Simulation summary

[r²SCAN+D4] GeI₂ (germanium diiodide) (#166): magnetization M = 0.00 μ_B/atom
[r2SCAN] GaAl₂ (#139): theoretical density = 4.08 g/cm³, DOS(EF) = 0.368 per eV per atom
[r2SCAN] K₃BAs₂ (#15): ε_inf = 4.34
[r2SCAN] LaBN₂ (#36): ε_inf = 6.19, minimum optical phonon frequency at q = 0 = 41 1/cm, wavenumber of the highest vibrational mode at the Brillouin zone center with TO–LO splitting = 1318 1/cm, mean polar phonon frequency = 186 1/cm
[r2SCAN] MoCrP₂ (#44): formation energy from the elements = -0.51 eV per atom
[r²SCAN+rVV10] KTiO2F (Cmcm): cell volume per atom = 13.2 Å³ per atom
[PBEsol] LiCu₃S (#129): formation energy from the elements = -0.43 eV per atom
[r²SCAN+D4] Ge₂Sb₂Te₅ (GST) (#156): formation energy from the elements = -0.08 eV per atom; vs experimental value: Ge2Sb2Te5 (layered tetradymite-like, P-3m1): formation enthalpy = -96.16 kJ/mol (298 K, silver-saturated, extrapolated from 455-505 K, EMF of galvanic cells)